[optB86b-vdW] Sc3Al2InN6 [Cm] (remark: doubtful: it includes the strain energy of another functional's geometry): alloy formation enthalpy from the Cm parent compounds ScInN₂ and ScAlN₂ = 65.24 meV per atom
[PBEsol] Cd2HgS2Te [P3m1], (11-20) surface, 4.3 Å film: valence band maximum below the vacuum level = 5.58 eV